Simulation summary

r2SCAN+rVV10//rev-vdW-DF2 predicts that the reaction CH3CH2OH* + F* → CH3CH2O* + HF* on Ru(0001) precovered with 11.8 F per nm² (1.02 nm² cell) (remark: the same calculation in rev-vdW-DF2 missed its lab check on clean surfaces' barriers) has an activation energy relative to the separately adsorbed reactants of 1.11 eV. r2SCAN+rVV10 with HSE06 band edges predicts that the point defect B_Te in rhombohedral Sb₂Te₃ (Wyckoff 6c, CN = 3 (Sb), d_avg = 3.00 Å) (remark: a charge may not be stable; a further charge may be stable; this method missed its lab check) has a lowest charge state that is stable of -3 e. hybrid DFT (HSE06) predicts that C on B's site next to Mg on B's site in h-BN (P63/mmc) (at the measured lattice, charge -1, spin 1/2, about C1 symmetry, nucleus: N with 1 C at 1.43 Å and 2 B at 1.44 to 1.51 Å, 1.43 Å from the atom with the most spin) (remark: this charge is never the stable one) has a p-orbital spin population in the atom's PAW sphere of -0.014 electrons. optB88-vdW on rev-vdW-DF2 geometries predicts that an ordered monolayer of the thiol C11H24S (R-SH → RS* + ½ H2, R = undecyl) on unmodified tantalum (110) (5.21 molecules/nm², 2 per cell) (remark: this kind of calculation missed its lab check; such changes were mostly too negative; noisy by about 0.05 eV) has a WF shift vs. uncoated substrate of -2.46 eV. DFT (r2SCAN) gives cubic CoSi₂ (Fm3̄m, cubic) (CaF2-type, under uniaxial tensile stress along [211]) (remark: past the first instability in r2SCAN) a stored elastic energy at 17.5% elongation of 177.1 meV per atom, a stored elastic energy at 20% elongation of 226.5 meV per atom, a stored elastic energy at 22.5% elongation of 280.2 meV per atom, a stored elastic energy at 25% elongation of 336.2 meV per atom, a stored elastic energy at 26.2% elongation of 363.9 meV per atom and a stored elastic energy at 27.5% elongation of 390.4 meV per atom. harmonic transition-state theory on r2SCAN+rVV10//rev-vdW-DF2 predicts that the reaction MoO2(acac)2* + H* → MoO2(acac)* + Hacac* on Mo(321) (Hacac: acetylacetone (enol), acac: acetylacetonate) (remark: the same calculation in rev-vdW-DF2 missed its lab check on barriers; a lower path, on which other bonds change too, may exist; the barrier may be far too high, as the path may not begin at the reactant's lowest pose; only an estimate, as no saddle converged) has a base-10 logarithm of the per-site forward rate constant in s⁻¹ at 200 °C and unit coverages of -10.8, a base-10 logarithm of the per-site forward rate constant in s⁻¹ at 300 °C and unit coverages of -6.5, a base-10 logarithm of the per-site forward rate constant in s⁻¹ at 400 °C and unit coverages of -3.6 and a log10 of the reverse rate coefficient in s⁻¹ per surface site at 300 °C, for unit coverages of the reacting species of -11.7. r2SCAN on HSE06 geometries gives Ge on Y's site next to a vacancy of Y in cubic Y2O3 (Ia-3) (charge -1, spin 1/2, on the Y site with 6 O at a mean 2.28 Å and the Y site with 6 O at a mean 2.28 Å, about C1 symmetry, nucleus: Y with 6 O at 2.20 to 2.50 Å, 2.22 Å from the atom with the most spin) (remark: this charge is never the stable one; the isotropic part lacks core polarization) an isotropic part of the ⁸⁹Y hyperfine tensor of 8.68 MHz and an anisotropic ⁸⁹Y hyperfine parameter b (A∥ = a + 2b) of -0.20 MHz. r2SCAN with a full core hole predicts that an O atom (neighbours Zn at 1.93 Å (which has 4 O), In at 2.07 Å (6 O), In at 2.12 Å (6 O)) in amorphous oxide of In and Zn in the atomic ratio 1:3 (pristine, quenched model 5, 1 eV broadening, energies calibrated against the measured ZnO peak) (remark: such values missed their lab check; a learned potential made the glass) has an energy of the 5th of 5 peaks in the oxygen K-edge X-ray absorption spectrum of 545.1 eV. hybrid DFT (HSE06) predicts that the point defect Cu_La in hexagonal La₂O₃ (q = +2, S = 1, approximate C1 symmetry) (remark: a lower, rearranged state exists) has a net spin magnetization summed over all Cu sites of 0.00 electrons, a net spin magnetization summed over all La sites of -0.01 electrons and a net spin magnetization summed over all O sites of 2.02 electrons. LAK on r2SCAN geometries predicts that a Ga atom (bonded to 4 O; 3.54 Å from the defect) at an O vacancy holding one H (charge +1; as H on metal; the missing O was bonded to 1 Ga and 2 Zn; nearest metals Zn at 1.6 Å, Zn at 1.9 Å, Ga at 2.8 Å, Ga at 3.2 Å and Ga at 3.4 Å) in amorphous Ga-Zn oxide (Ga:Zn = 1:1) (remark: such values missed their lab check; a learned potential made the glass; includes a lasting rearrangement of the glass) has a nuclear quadrupole coupling constant C_Q of ⁷¹Ga of -14.0 MHz. RPBE on r2SCAN geometries gives Sc diffusion by exchange with a vacancy in orthorhombic RhSi (Pnma, orthorhombic) (substitutional on the Rh site, paired with a Rh vacancy, b < a < c setting) (remark: the same calculation in r2SCAN missed its lab check; an upper bound) an activation energy for diffusion with a frozen-in vacancy concentration of 2.37 eV. DFT (PBEsol) predicts that NiAl (CsCl-type) Σ9[11̄0](221) STGB with Co on Al sites (segregant areal density 4.06 nm^-2) (remark: a lower structure may exist) has a magnetic moment of the Co solute of 1.21 μB. HSE06 on r2SCAN geometries gives an O atom (bonded to 3 In and 1 Zn; 3.49 Å from the defect) at an O vacancy (charge +2; the missing O was bonded to 1 In and 2 Ga; nearest metals Ga at 1.8 Å, In at 2.4 Å, Ga at 2.7 Å, Ga at 3.2 Å and In at 3.6 Å) in amorphous InGaZnO_x (In/Ga/Zn molar ratio 1/1/2) (remark: such values missed their lab check; a learned potential made the glass) a C_Q (e²qQ/h) of ¹⁷O of 1.81 MHz. rev-vdW-DF2//r2SCAN+rVV10 predicts that the etch step (*NH)Si(CH3)3 + HCl(g) → *NH2 + SiCl(CH3)3(g) (HCl breaking the last Si-N back bond) on α-cristobalite SiO₂(101) surface with 4.9 single silanols/nm² (cell area 1.63 nm²) (remark: r2SCAN+rVV10 missed its lab check on barriers; a higher saddle may lie on the way; the saddle covers only a later part of the step) has an activation energy Ea with respect to the adsorbed reactant state of 1.05 eV and a barrier height relative to the separated reactants of 0.17 eV. r2SCAN + one-dimensional multiphonon theory with HSE06 coupling gives the point defect Vac_As in AlAs (total magnetic moment 1 μB for q = 0 and 0 μB for q = -1) (remark: one charge is never the lowest (negative U); from an extrapolated curve; other routes probably dominate; such values missed their lab check badly, and real capture can be far faster) an electron-capture cross section of the 0 charge state at 300 K, direct multiphonon process of 1.2e-19 cm² and a σp(T = 300 K) for direct multiphonon capture of a hole at a defect of charge -1 of 5.9e-18 cm². r2SCAN on HSE06 geometries predicts that the Ga_In–Mo_In complex in bixbyite In₂O₃ (charge +2, spin 1/2, on the In site with 6 O at a mean 2.19 Å and the In site with 6 O at a mean 2.19 Å, about C1 symmetry, nucleus: In with 6 O at 2.12 to 2.29 Å, 3.38 Å from the atom with the most spin) has an indium-115 quadrupole coupling constant eQV_zz/h of 117 MHz and a Voronoi spin population of the atom of 0.011 electrons.